Relaxed structures from a DFT study of these cases:
- MoCl5 adsorbed on a full inhibitor layer of butylphosphonic acid (bound by BuPO3H2 → PC4H10O3* + ½ H2; 4.8 per nm²) on bare Pt(111)
- the reaction [C4H9O3P]H* + MoCl5 → [C4H9O3P]MoCl4* + HCl at a full inhibitor layer of butylphosphonic acid (bound by BuPO3H2 → PC4H10O3* + ½ H2; 4.8 per nm²) on bare Pt(111)
- the reaction MoCl5 → MoCl4* + Cl* at a full inhibitor layer of butylphosphonic acid (bound by BuPO3H2 → PC4H10O3* + ½ H2; 4.8 per nm²) on bare Pt(111)
- MoCl5 adsorbed on a full inhibitor layer of butylphosphonic acid (bound by BuPO3H2 → PC4H10O3* + ½ H2; 4.8 per nm²), less one molecule per cell, on bare Pt(111)
- the reaction MoCl5 → MoCl4* + Cl* at a full inhibitor layer of butylphosphonic acid (bound by BuPO3H2 → PC4H10O3* + ½ H2; 4.8 per nm²), less one molecule per cell, on bare Pt(111)

They can include metastable forms and reference structures, such as a clean host or a free molecule. Learned potentials proposed many of the starting structures, and made any amorphous part.

A slab (C28Cl5H70MoO21P7Pt100, net moment 2 μB), relaxed in r2SCAN+rVV10 with the first 50 atoms held:
232
Lattice="13.878 0 0 -6.939 12.0187 0 0 0 30" pbc="T T F"
Pt 0 1.602 6
Pt 2.776 1.602 6
Pt 5.551 1.602 6
Pt 8.327 1.602 6
Pt 11.102 1.602 6
Pt -1.388 4.006 6
Pt 1.388 4.006 6
Pt 4.163 4.006 6
Pt 6.939 4.006 6
Pt 9.715 4.006 6
Pt -2.776 6.41 6
Pt 0 6.41 6
Pt 2.776 6.41 6
Pt 5.551 6.41 6
Pt 8.327 6.41 6
Pt -4.163 8.814 6
Pt -1.388 8.814 6
Pt 1.388 8.814 6
Pt 4.163 8.814 6
Pt 6.939 8.814 6
Pt -5.551 11.217 6
Pt -2.776 11.217 6
Pt 0 11.217 6
Pt 2.776 11.217 6
Pt 5.551 11.217 6
Pt 1.388 0.801 8.266
Pt 4.163 0.801 8.266
Pt 6.939 0.801 8.266
Pt 9.715 0.801 8.266
Pt 12.49 0.801 8.266
Pt 0 3.205 8.266
Pt 2.776 3.205 8.266
Pt 5.551 3.205 8.266
Pt 8.327 3.205 8.266
Pt 11.102 3.205 8.266
Pt -1.388 5.609 8.266
Pt 1.388 5.609 8.266
Pt 4.163 5.609 8.266
Pt 6.939 5.609 8.266
Pt 9.715 5.609 8.266
Pt -2.776 8.012 8.266
Pt 0 8.012 8.266
Pt 2.776 8.012 8.266
Pt 5.551 8.012 8.266
Pt 8.327 8.012 8.266
Pt -4.163 10.416 8.266
Pt -1.388 10.416 8.266
Pt 1.388 10.416 8.266
Pt 4.163 10.416 8.266
Pt 6.939 10.416 8.266
Pt 0.025 0.015 10.518
Pt 8.329 0.017 10.528
Pt -1.363 2.392 10.516
Pt 4.179 2.412 10.528
Pt 6.964 2.388 10.532
Pt 9.711 2.393 10.51
Pt -2.773 4.827 10.506
Pt 0.023 4.812 10.508
Pt 2.804 4.794 10.542
Pt 5.55 4.799 10.522
Pt 8.324 4.824 10.483
Pt -4.134 7.222 10.524
Pt 1.385 7.217 10.538
Pt 4.16 7.209 10.504
Pt 6.945 7.242 10.52
Pt -2.767 9.627 10.523
Pt 0.013 9.603 10.531
Pt 2.766 9.604 10.52
Pt 5.577 9.608 10.533
Pt 8.324 9.612 10.524
Pt -4.14 12.014 10.531
Pt -1.396 12.004 10.519
Pt 4.18 12.006 10.486
Pt 1.394 2.423 10.566
Pt -1.378 7.186 10.588
Pt -1.434 3.99 12.724
Pt 9.715 3.994 12.737
Pt 2.868 6.452 12.745
Pt 2.824 1.565 12.788
Pt 5.584 1.596 12.771
Pt 11.097 1.596 12.751
Pt 1.4 3.898 12.789
Pt 6.975 4.011 12.761
Pt 5.593 6.433 12.77
Pt 8.303 6.425 12.753
Pt -0.11 6.451 12.812
Pt -4.167 8.826 12.776
Pt 4.191 8.838 12.781
Pt -1.408 8.85 12.79
Pt -5.539 11.213 12.771
Pt 0.019 11.222 12.769
Pt 2.799 11.225 12.758
Pt 5.549 11.212 12.774
Pt -0.005 1.559 12.945
Pt 8.329 1.602 13.003
Pt 4.238 3.987 12.973
Pt -2.86 6.412 13.006
Pt 1.395 8.846 12.952
Pt 6.941 8.838 13.017
Pt -2.765 11.216 12.987
Cl 1.098 5.4 14.637
C -0.006 1.439 14.998
C 8.591 1.736 15.045
C 4.39 3.982 15.043
C -3.2 6.24 15.038
C 1.474 8.811 15.024
C -2.464 11.312 15.025
H 5.241 0.065 15.123
H 11.778 2.014 15.082
C 7.163 8.918 15.069
H 2.897 10.418 15.147
H 0.038 0.364 15.212
H 8.996 2.744 15.205
H 6.512 4.414 15.215
H 9.748 5.67 15.154
H 8.045 9.554 15.206
H 9.388 1.017 15.268
H 0.937 1.89 15.31
H 4.447 2.926 15.332
H 5.468 5.828 15.27
H 2.127 7.968 15.272
H -4.003 8.233 15.279
H 0.456 8.566 15.338
H -2.019 10.353 15.314
H 3.438 4.387 15.395
H -2.372 5.629 15.408
H 7.437 7.898 15.363
H 2.692 0.439 15.478
H 5.561 10.329 15.467
H 1.244 10.891 15.518
C 5.548 4.781 15.608
C -1.189 2.077 15.702
H -2.321 8.07 15.741
C 1.976 10.089 15.657
H 7.011 0.491 15.841
H 6.592 2.197 15.754
C -3.29 7.558 15.775
H -1.011 3.144 15.877
C 6.025 9.445 15.927
C -3.637 11.659 15.916
C 7.41 1.501 15.968
H 5.231 8.694 16.025
H -4.295 10.794 16.05
H 12.148 0.301 16.708
C 12.409 1.323 16.999
H 4.317 1.1 17.115
C 5.586 4.772 17.141
H 6.733 6.612 17.052
C 2.32 9.946 17.145
H 10.545 2.412 17.158
Cl -0.581 6.679 17.174
C -3.719 7.35 17.233
H 7.271 10.678 17.178
C 3.855 0.118 17.266
H 9.128 6.989 17.259
H 3.041 9.135 17.27
C 6.598 9.822 17.305
C 7.923 1.679 17.401
Cl 1.605 3.299 17.433
H 8.773 1.005 17.529
H 8.324 2.696 17.499
H 5.756 3.758 17.511
H 4.603 5.073 17.508
H 2.816 10.868 17.465
H -0.558 1.242 17.6
H 7.664 5.236 17.628
H -2.884 9.325 17.606
H -2.278 11.471 17.597
C 6.676 5.709 17.672
H -3.113 6.561 17.684
H 7.215 8.991 17.666
C 11.251 1.905 17.819
H 0.635 8.749 17.84
Cl 2.548 6.391 17.888
H 0.358 10.48 17.89
H 1.921 0.758 18.025
C -3.623 8.648 18.047
H -4.58 9.176 18.028
H 4.849 10.903 18.029
C 1.117 9.706 18.052
H 10.694 1.125 18.347
Mo 0.565 5.131 18.318
C 2.801 0.2 18.361
H 6.024 2.002 18.449
C 5.543 10.131 18.365
C 6.948 1.424 18.542
O -1.143 4.032 18.452
H 6.646 0.375 18.614
H 4.949 9.241 18.58
H -4.488 11.223 18.643
P 11.74 3.077 19.078
H 3.06 3.013 19.191
H 4.269 6.683 19.224
P 6.447 6.302 19.356
O 5.112 7.134 19.418
O 3.79 2.478 19.533
O 10.55 3.939 19.548
O 7.547 7.268 19.71
H 9.653 3.596 19.845
P -3.106 8.46 19.771
P 1.514 9.754 19.811
O 13.697 0.073 19.892
P 3.399 0.971 19.875
O -1.628 8.467 19.912
P 6.195 10.696 19.942
H 12.829 1.453 20.129
P 7.683 1.914 20.113
O 8.044 3.385 20.085
H 9.184 7.038 20.141
O 2.585 10.773 20.091
H 7.266 8.733 20.156
H 9.144 0.205 20.283
O 9.064 1.214 20.283
O 12.321 2.303 20.291
H 6.996 4.379 20.27
O 6.253 5.104 20.301
O -3.721 7.124 20.306
H 1.533 7.612 20.301
O 2.128 8.379 20.273
O 4.624 0.346 20.423
H -0.606 9.478 20.355
O 7.363 9.726 20.357
H 1.315 0.622 20.506
Cl 0.666 5.421 20.541
H -4.7 9.71 20.622
O -3.726 9.674 20.563
O 0.208 10.068 20.573
H 4.114 10.578 20.676
O 2.162 1.027 20.831
H 5.84 1.041 20.954
O 5.061 10.513 20.989
O 6.7 1.534 21.234

A slab (C28Cl5H70MoO21P7Pt100, net moment 1.8 μB), relaxed in r2SCAN+rVV10 with the first 50 atoms held:
232
Lattice="13.878 0 0 -6.939 12.0187 0 0 0 30" pbc="T T F"
Pt 0 1.602 6
Pt 2.776 1.602 6
Pt 5.551 1.602 6
Pt 8.327 1.602 6
Pt 11.102 1.602 6
Pt -1.388 4.006 6
Pt 1.388 4.006 6
Pt 4.163 4.006 6
Pt 6.939 4.006 6
Pt 9.715 4.006 6
Pt -2.776 6.41 6
Pt 0 6.41 6
Pt 2.776 6.41 6
Pt 5.551 6.41 6
Pt 8.327 6.41 6
Pt -4.163 8.814 6
Pt -1.388 8.814 6
Pt 1.388 8.814 6
Pt 4.163 8.814 6
Pt 6.939 8.814 6
Pt -5.551 11.217 6
Pt -2.776 11.217 6
Pt 0 11.217 6
Pt 2.776 11.217 6
Pt 5.551 11.217 6
Pt 1.388 0.801 8.266
Pt 4.163 0.801 8.266
Pt 6.939 0.801 8.266
Pt 9.715 0.801 8.266
Pt 12.49 0.801 8.266
Pt 0 3.205 8.266
Pt 2.776 3.205 8.266
Pt 5.551 3.205 8.266
Pt 8.327 3.205 8.266
Pt 11.102 3.205 8.266
Pt -1.388 5.609 8.266
Pt 1.388 5.609 8.266
Pt 4.163 5.609 8.266
Pt 6.939 5.609 8.266
Pt 9.715 5.609 8.266
Pt -2.776 8.012 8.266
Pt 0 8.012 8.266
Pt 2.776 8.012 8.266
Pt 5.551 8.012 8.266
Pt 8.327 8.012 8.266
Pt -4.163 10.416 8.266
Pt -1.388 10.416 8.266
Pt 1.388 10.416 8.266
Pt 4.163 10.416 8.266
Pt 6.939 10.416 8.266
Pt 0.03 0.023 10.521
Pt 2.798 -0.001 10.533
Pt 8.315 0.007 10.516
Pt -1.374 2.386 10.511
Pt 4.176 2.413 10.532
Pt 6.96 2.383 10.549
Pt 9.692 2.39 10.522
Pt 0.007 4.811 10.502
Pt 2.797 4.788 10.533
Pt 5.553 4.784 10.529
Pt 8.316 4.816 10.497
Pt 11.082 4.819 10.509
Pt -4.135 7.215 10.538
Pt 1.379 7.214 10.533
Pt 4.176 7.202 10.478
Pt 6.957 7.233 10.523
Pt -5.544 9.612 10.524
Pt -2.767 9.627 10.534
Pt 0.009 9.593 10.535
Pt 2.765 9.601 10.499
Pt 5.588 9.61 10.514
Pt -1.404 12.004 10.524
Pt 4.175 12.005 10.477
Pt 1.387 2.429 10.57
Pt -1.381 7.184 10.589
Pt 11.069 1.581 12.737
Pt -1.461 3.981 12.703
Pt 2.841 6.439 12.712
Pt 4.186 8.818 12.727
Pt 2.795 11.203 12.727
Pt 2.806 1.588 12.787
Pt 5.566 1.601 12.78
Pt 1.375 3.945 12.804
Pt 6.956 3.995 12.798
Pt 9.684 3.973 12.775
Pt -0.09 6.431 12.828
Pt 5.584 6.41 12.766
Pt 8.31 6.397 12.78
Pt -4.17 8.816 12.79
Pt -1.415 8.836 12.803
Pt -5.548 11.208 12.772
Pt -0.007 11.199 12.761
Pt 5.55 11.215 12.756
Pt 1.389 8.828 12.947
Pt 0.004 1.559 12.958
Pt 8.309 1.56 13.022
Pt 4.195 4.014 12.987
Pt -2.849 6.406 12.997
Pt 6.94 8.818 12.971
Pt -2.776 11.226 13.004
Cl 0.863 5.299 14.773
C 8.408 1.114 15.04
C -0.06 1.649 15.021
H -1.566 3.183 15.005
C -2.934 6.211 15.045
C 1.794 8.863 14.969
C 7 8.915 15.027
H 8.187 0.042 15.114
C 4.265 4.051 15.058
H 5.427 5.895 15.094
H 2.574 9.626 15.083
C -2.636 11.364 15.06
H 5.153 0.011 15.249
H 11.686 1.549 15.191
H 10.102 5.537 15.244
H 2.241 7.889 15.191
H 7.86 9.558 15.24
H 5.32 10.289 15.19
H 2.682 0.76 15.3
H 9.457 1.257 15.313
H 0.785 2.272 15.331
H 4.969 3.252 15.305
H -2.003 5.705 15.325
H 0.098 0.626 15.38
H 3.266 3.751 15.388
H 7.245 7.902 15.367
H -2.368 10.36 15.404
H 6.477 1.93 15.544
C 12.506 2.217 15.501
H -3.998 8.037 15.522
H -2.243 8.165 15.613
H 0.073 10.013 15.64
C 4.692 5.355 15.72
C 5.764 9.446 15.738
H -4.676 11.122 15.705
H 3.831 6.024 15.83
C -3.088 7.5 15.823
H 4.989 8.672 15.795
C -3.874 11.866 15.776
C 0.666 9.141 15.942
C 7.492 1.896 15.957
H 7.831 2.935 16.039
H -0.01 8.281 15.999
H 10.661 3.698 16.694
H 6.276 4.522 16.889
C 12.414 2.46 17.004
H 6.752 10.848 17.017
C 5.35 5.076 17.077
C 6.169 9.928 17.134
C 3.382 0.144 17.246
H 10.288 2.038 17.151
H 1.91 10.315 17.248
H 6.967 0.254 17.251
H 3.961 1.072 17.3
C 7.444 1.237 17.344
C 10.976 2.867 17.337
H -0.767 3.253 17.293
H 6.229 7.054 17.289
C -3.121 7.168 17.317
C 1.328 9.389 17.302
H 9.878 6.555 17.539
H 2.038 8.576 17.487
H 12.692 1.56 17.563
H -2.24 6.568 17.557
H 6.847 9.196 17.588
H -2.914 11.373 17.649
H 8.463 1.048 17.701
H 4.707 4.423 17.676
H 4.303 10.919 17.684
H 1.45 1.038 17.768
C 5.652 6.339 17.884
H -2.325 9.098 17.895
C 2.131 0.256 18.122
H 5.642 2.191 18.136
H -4.071 8.97 18.127
C 5.003 10.181 18.091
H -5.364 11.331 18.115
Cl 0.376 5.958 18.233
H 4.712 6.826 18.168
C -3.126 8.418 18.202
H 4.435 9.262 18.269
C 6.706 2.091 18.372
H 7.123 3.098 18.388
H -0.327 10.301 18.413
H -0.207 8.524 18.548
C 0.364 9.455 18.484
P 10.744 3.41 19.018
O 9.234 3.693 19.244
H 8.879 4.636 19.226
O -2.318 4.662 19.221
O 8.061 6.014 19.164
P 6.56 6.005 19.418
O 12.942 0.217 19.594
P 5.595 10.79 19.682
P 2.561 0.587 19.831
H 11.834 1.648 19.819
O 3.175 2.04 19.891
P -2.845 8.028 19.933
O 11.044 2.22 19.973
H 9.105 6.87 19.981
P 1.282 9.607 20.012
O 2.136 10.851 20.017
P 6.823 1.49 20.054
H 2.505 2.733 20.051
Cl 0.29 3.262 20.116
O 5.953 4.832 20.105
O -1.601 7.187 20.096
O 2.276 8.406 20.11
O 6.879 9.962 20.054
H 5.08 0.064 20.228
O 6.098 0.125 20.167
H 6.718 9.005 20.226
H 8.6 0.246 20.295
H 0.408 0.452 20.306
Mo -0.691 5.359 20.304
O 6.288 7.332 20.329
O -3.284 11.67 20.267
O 8.286 1.203 20.421
O -4.137 7.434 20.537
H 1.893 7.582 20.532
H 3.585 10.634 20.534
H -3.002 10.195 20.562
O 1.327 0.502 20.742
H 6.135 3.5 20.66
O -2.501 9.329 20.726
O 4.551 10.459 20.778
O 6.225 2.528 21.002
H 5.584 7.175 20.972
H -0.648 9.499 21.065
O 0.314 9.518 21.232
Cl 1.148 6.136 21.584
Cl -1.866 4.964 22.218

A slab (C28H70O21P7Pt100), relaxed in r2SCAN+rVV10 with the first 50 atoms held:
226
Lattice="13.878 0 0 -6.939 12.0187 0 0 0 27.5" pbc="T T F"
Pt 0 1.602 6
Pt 2.776 1.602 6
Pt 5.551 1.602 6
Pt 8.327 1.602 6
Pt 11.102 1.602 6
Pt -1.388 4.006 6
Pt 1.388 4.006 6
Pt 4.163 4.006 6
Pt 6.939 4.006 6
Pt 9.715 4.006 6
Pt -2.776 6.41 6
Pt 0 6.41 6
Pt 2.776 6.41 6
Pt 5.551 6.41 6
Pt 8.327 6.41 6
Pt -4.163 8.814 6
Pt -1.388 8.814 6
Pt 1.388 8.814 6
Pt 4.163 8.814 6
Pt 6.939 8.814 6
Pt -5.551 11.217 6
Pt -2.776 11.217 6
Pt 0 11.217 6
Pt 2.776 11.217 6
Pt 5.551 11.217 6
Pt 1.388 0.801 8.266
Pt 4.163 0.801 8.266
Pt 6.939 0.801 8.266
Pt 9.715 0.801 8.266
Pt 12.49 0.801 8.266
Pt 0 3.205 8.266
Pt 2.776 3.205 8.266
Pt 5.551 3.205 8.266
Pt 8.327 3.205 8.266
Pt 11.102 3.205 8.266
Pt -1.388 5.609 8.266
Pt 1.388 5.609 8.266
Pt 4.163 5.609 8.266
Pt 6.939 5.609 8.266
Pt 9.715 5.609 8.266
Pt -2.776 8.012 8.266
Pt 0 8.012 8.266
Pt 2.776 8.012 8.266
Pt 5.551 8.012 8.266
Pt 8.327 8.012 8.266
Pt -4.163 10.416 8.266
Pt -1.388 10.416 8.266
Pt 1.388 10.416 8.266
Pt 4.163 10.416 8.266
Pt 6.939 10.416 8.266
Pt 0.015 0.021 10.525
Pt 8.317 0.006 10.516
Pt -1.373 2.403 10.517
Pt 1.384 2.398 10.525
Pt 4.174 2.417 10.525
Pt 6.963 2.388 10.547
Pt 9.7 2.398 10.521
Pt -2.782 4.824 10.519
Pt 0.006 4.817 10.492
Pt 2.795 4.795 10.53
Pt 5.549 4.787 10.535
Pt 8.319 4.814 10.499
Pt -4.144 7.212 10.541
Pt -1.41 7.21 10.543
Pt 1.382 7.221 10.528
Pt 4.17 7.2 10.494
Pt 6.952 7.227 10.529
Pt -2.769 9.636 10.54
Pt 0.011 9.595 10.536
Pt 2.763 9.599 10.507
Pt 5.577 9.609 10.522
Pt 8.327 9.611 10.525
Pt -4.139 12.014 10.534
Pt -1.398 12.009 10.527
Pt 4.17 12.013 10.482
Pt 11.095 1.607 12.741
Pt -1.398 4.033 12.742
Pt 4.167 8.803 12.739
Pt 2.798 11.196 12.731
Pt 2.782 1.631 12.765
Pt 5.563 1.61 12.772
Pt 1.386 4.03 12.769
Pt 6.957 4.006 12.793
Pt 9.714 3.993 12.77
Pt 0.003 6.413 12.787
Pt 2.775 6.412 12.767
Pt 5.563 6.41 12.77
Pt 8.324 6.399 12.783
Pt -4.161 8.82 12.782
Pt -1.393 8.811 12.797
Pt -5.557 11.223 12.763
Pt -0.006 11.2 12.761
Pt 5.549 11.226 12.76
Pt 0.01 1.615 12.95
Pt 8.333 1.568 12.987
Pt 4.169 4.024 12.994
Pt -2.79 6.42 12.996
Pt 1.385 8.813 12.979
Pt 6.939 8.818 12.968
Pt -2.78 11.236 12.997
C 8.49 1.139 15.004
C -0.089 1.716 15.016
C 1.68 8.858 15.021
C 6.979 8.888 15.029
H 8.321 0.058 15.09
H 11.658 1.953 15.064
H -1.33 3.468 15.136
C 4.205 4.012 15.062
C -2.827 6.21 15.051
C -2.75 11.386 15.058
H 2.791 1.008 15.2
H 10.417 5.336 15.23
H 5.343 5.866 15.166
H 2.464 9.61 15.177
H 5.315 10.278 15.197
H 9.53 1.335 15.28
H 0.824 2.231 15.328
H 4.927 3.226 15.303
H -1.798 5.957 15.329
H 2.097 7.878 15.274
H 7.837 9.528 15.269
H -1.84 11.946 15.3
H -0.053 0.678 15.364
H 3.211 3.679 15.376
H 7.215 7.87 15.358
H -2.632 10.362 15.424
H 6.519 1.866 15.466
C -1.325 2.428 15.506
H -4.329 7.688 15.529
H -4.866 11.448 15.477
H -2.672 8.27 15.647
H -0.014 10.09 15.573
C 2.972 0.03 15.673
H 4.939 8.633 15.692
C 5.726 9.399 15.716
C 4.587 5.314 15.752
H 3.716 5.975 15.827
C -3.317 7.404 15.84
H -0.266 8.363 15.813
C 7.529 1.888 15.895
C 0.48 9.163 15.891
H 7.815 2.944 15.972
H 10.223 2.709 16.792
C 12.359 2.45 17.024
H 11.108 4.21 17.043
H 6.141 4.51 16.975
C 5.184 5.016 17.132
H 6.65 10.717 17.127
C 3.154 0.232 17.178
H 7.091 0.223 17.18
C 6.06 9.794 17.156
H 3.971 0.943 17.339
C 7.483 1.242 17.286
C -3.296 7.08 17.34
C 0.967 9.304 17.339
H 12.343 1.423 17.407
H 1.516 1.654 17.437
C 11.049 3.162 17.352
H 5.912 7.037 17.432
H 1.669 10.142 17.398
H -0.685 2.961 17.517
H 9.871 6.276 17.554
H -2.305 6.705 17.617
H 1.531 8.404 17.611
H 6.712 9.037 17.606
H 4.148 10.73 17.619
H -3.463 11.312 17.639
H 8.49 1.158 17.709
H 4.539 4.316 17.674
H 5.63 2.258 17.775
H -5.853 12.008 17.802
C 1.89 0.728 17.881
H -3.039 9.159 17.872
C 5.391 6.259 17.997
C 4.836 9.992 18.047
H -4.681 8.572 18.141
C 6.61 2.064 18.224
C -3.623 8.297 18.21
H 4.279 9.056 18.155
H -0.711 10.438 18.157
H 4.422 6.661 18.31
H -0.867 8.679 18.307
C -0.163 9.512 18.347
H 7.089 3.023 18.418
P 10.61 3.151 19.105
O 9.076 3.555 19.121
H 8.836 4.5 19.235
O 7.829 5.954 19.17
O 10.437 1.616 19.456
P 6.358 5.916 19.491
O 12.592 0.027 19.615
O 5.353 0.122 19.559
P 2.159 1.031 19.629
H 11.285 1.138 19.611
O 2.929 2.401 19.681
P 5.3 10.59 19.685
P 6.267 1.331 19.808
H 4.354 0.051 19.916
O 11.528 3.952 19.917
P -3.171 8.022 19.942
P 0.506 9.546 20.021
H -0.006 0.732 20.078
H 8.889 6.762 20.072
O -1.825 7.431 20.079
O 6.588 9.819 20.146
O 1.696 10.461 20.085
H 3.742 2.414 20.229
O 5.78 4.735 20.205
O -3.941 11.947 20.235
O 0.812 1.281 20.326
O 0.9 8.055 20.337
H 6.456 8.86 20.328
H 7.999 0.039 20.351
O 6.064 7.208 20.444
H 0.074 7.521 20.396
H 3.208 10.313 20.443
O 7.562 0.916 20.532
H 5.731 3.421 20.479
H -3.761 10.16 20.518
O 9.512 7.308 20.637
O -3.094 9.454 20.648
O 5.527 2.377 20.669
O 4.184 10.194 20.686
H -1.476 9.792 20.953
O -0.527 10.031 21.076
H 5.46 6.983 21.163
